crystal & system & method & remark & infrared intensity (per cell, field normal to the surface) [km/mol] \\
\hline
α-cristobalite SiO₂(101) slab bearing 4.9 single silanols (≡Si-OH) per square nanometer of surface & band of the torsion of OH bonded to Si (one mode per cell) at the reacting site before the step Hf-O-H* + TiCl4 → Hf-O-TiCl3* + HCl (earlier: HfCl4 binds at O-H and loses Cl as HCl, then H2O replaces the grafted group's Cl with OH, releasing HCl (three times)), slab model with a cell area of 1.6 nm² & rev-vdW-DF2 & not checked against measurements & 19 \\